DFT results

With rev-vdW-DF2, we obtain for EtCp* + O* → cyclo[C(CHCH3)CHCHCHCH]* + OH* on Rh(211) (remark: this method missed its lab check) a transition-state energy relative to the separately adsorbed reactants of 1.08 eV. With r²SCAN+rVV10//rev-vdW-DF2, we obtain for the reaction Ru(EtCp)(dmpd)* + O* → Ru(cyclo[C(CHCH3)CHCHCHCH])(dmpd)* + OH* on Ru(10-11) (dmpd: 2,4-dimethylpentadienyl) (remark: the same calculation in rev-vdW-DF2 missed its lab check) a transition-state energy relative to the separately adsorbed reactants of 1.66 eV. Calculations on *H2O + *I → *HI + *OH on Mo(111) with r²SCAN+rVV10//rev-vdW-DF2 (remark: the same calculation in rev-vdW-DF2 missed its lab check) yield a transition-state energy relative to the separately adsorbed reactants of 1.68 eV. With optB88-vdW//rev-vdW-DF2, we obtain for the reaction Co(Me-amd)* + H* → Co* + HMe-amd* on Co(0001) (HMe-amd: N,N'-dimethylacetamidine, Me-amd: N,N'-dimethylacetamidinate) (remark: the same calculation in rev-vdW-DF2 missed its lab check; the saddle is only one stage's, and another may be higher; DFT didn't follow the whole path) a transition-state energy relative to the separately adsorbed reactants of 1.70 eV. With optB88-vdW//rev-vdW-DF2, we obtain for Al(C2H5)3F* + TaF4* → Al(C2H5)2F* + Ta(C2H5)F4* on Al3Ta(110) (Al termination) (remark: the same calculation in rev-vdW-DF2 missed its lab check; the saddle is only one stage's, and another may be higher; DFT didn't follow the whole path) a transition-state energy relative to the separately adsorbed reactants of 0.63 eV. With r²SCAN+rVV10//rev-vdW-DF2, we obtain for the reaction of adsorbed NH with adsorbed O to give adsorbed OH and adsorbed N on the Si-terminated (110) surface of Mo3Si (remark: the same calculation in rev-vdW-DF2 missed its lab check; the top lies below the separated reactants or products) a transition-state energy relative to the separately adsorbed reactants of 0.70 eV. With rev-vdW-DF2, we obtain for the reaction Ir(acac)(CO)2* + O* → Ir(CO)2* + CH3C(O)2CHC(CH3)O* on Ir(111) (acac: acetylacetonate) (remark: this method missed its lab check; the path may rise further; only an estimate, as no saddle converged) a transition-state energy relative to the separately adsorbed reactants of 1.98 eV. Calculations on the NH3 + F → NH2 + HF reaction with all species adsorbed on Al/Ir-terminated IrAl(110) with RPBE//rev-vdW-DF2 (remark: a lower minimum lies just before the saddle) yield a transition-state energy relative to the separately adsorbed reactants of 1.25 eV. Calculations on Al(C2H5)3* + CoCl2* → Al(C2H5)3Cl* + CoCl* on CoAl(110) (Al/Co termination) with optB88-vdW//rev-vdW-DF2 (remark: the same calculation in rev-vdW-DF2 missed its lab check; only an estimate, as no saddle converged; the top lies below the separated reactants or products) yield a transition-state energy relative to the separately adsorbed reactants of -0.01 eV. Calculations on *WOF4 + *Si → *WOF3 + *SiF on W(110) with r²SCAN+rVV10//rev-vdW-DF2 (remark: the same calculation in rev-vdW-DF2 missed its lab check) yield a transition-state energy relative to the separately adsorbed reactants of 0.50 eV. With RPBE//rev-vdW-DF2, we obtain for the reaction TaNF3* + H* → TaNF2* + HF* on N-terminated ε-TaN(10-11) (remark: freeing the products takes more than this barrier; probably too high; only an estimate, as no saddle converged; a reactant or product has no intact minimum) a transition-state energy relative to the separately adsorbed reactants of 2.50 eV. With RPBE//rev-vdW-DF2, we obtain for the reaction H2O* + O* → 2 OH* on Si-terminated tetragonal MoSi2(112) precovered with 14.5 O per nm² (1.24 nm² cell) (remark: the surface itself rearranges; the layer has a lower arrangement that the search missed; the layer rearranges into a lower form than its reference; may include a further rebuilding of the surface) a transition-state energy relative to the separately adsorbed reactants of 0.08 eV. With optB88-vdW//rev-vdW-DF2, we obtain for ScI3* + Al* → AlI* + ScI2* on Al3Sc(111) (mixed Al/Sc termination) (remark: the same calculation in rev-vdW-DF2 missed its lab check) a transition-state energy relative to the separately adsorbed reactants of 0.95 eV. With RPBE//rev-vdW-DF2, we obtain for the reaction TiCpCl3* + H* → TiCpCl2* + HCl* on Si-terminated C49-TiSi2(021) (axes a < c < b) (remark: only an estimate, as no saddle converged) a transition-state energy relative to the separately adsorbed reactants of 0.90 eV. Calculations on cyclo[C(CH2)CCHCHCH]_ad + O_ad → cyclo[C(CH)CCHCHCH]_ad + OH_ad on the (111) surface of Pt with rev-vdW-DF2 (remark: this method missed its lab check) yield a transition-state energy relative to the separately adsorbed reactants of 1.67 eV. With RPBE//rev-vdW-DF2, we obtain for the Ti(NH)Cl4 + H → Ti(NH)Cl3 + HCl reaction with all species adsorbed on N/Ti-terminated TiN(100) (remark: only an estimate, as no saddle converged; a reactant or product has no intact minimum) a transition-state energy relative to the separately adsorbed reactants of 1.28 eV. With RPBE//rev-vdW-DF2, we obtain for the reaction CH3N(CH3)CH2C(CH2)O* + O* → CH3N(CH3)CHC(CH2)O* + OH* on Cu(111) a transition-state energy relative to the separately adsorbed reactants of 0.61 eV. With rev-vdW-DF2, we obtain for *CH3N(C)CH2C(CH2)O + *O → *CH3N(C)CH2C(CH)O + *OH on Ni(111) (remark: this method missed its lab check) a transition-state energy relative to the separately adsorbed reactants of 1.21 eV. With RPBE//rev-vdW-DF2, we obtain for the surface reaction MoO2Cl2* + H* → MoO2Cl* + HCl* on the Si-terminated Mo5Si3(110) surface a transition-state energy relative to the separately adsorbed reactants of 1.22 eV. With RPBE//rev-vdW-DF2, we obtain for the reaction N2H4* + Cl* → NH2NH* + HCl* on Hf/N-terminated HfN(100) (remark: the program warned about an electronic state; freeing the products takes more than this barrier; probably too high; only an estimate, as no saddle converged; a reactant or product has no intact minimum) a transition-state energy relative to the separately adsorbed reactants of 1.76 eV.